When F incorporated on the O sublattice (F_{O}) in Ruddlesden–Popper Ba3Sn2O7 (site 4e at 0 0 0.31, in the growth that favours it most) is calculated with r2SCAN with HSE06 band edges, the charge-state +1 formation energy (E_F at the VB maximum) is -2.29 eV and the charge-state 0 formation energy (E_F at the VB maximum) is 1.23 eV.
When Pb incorporated on the Bi sublattice (Pb_{Bi}) in monoclinic RbBiCr4O14 in No. 14 (in equilibrium with the phases into which the crystal would decompose) is calculated with r2SCAN with HSE06 band edges, the charge-state +1 formation energy (E_F at the VB maximum) is -0.13 eV, the charge-state 0 formation energy (E_F at the VB maximum) is 1.31 eV and the charge-state -1 formation energy (E_F at the VB maximum) is 2.50 eV.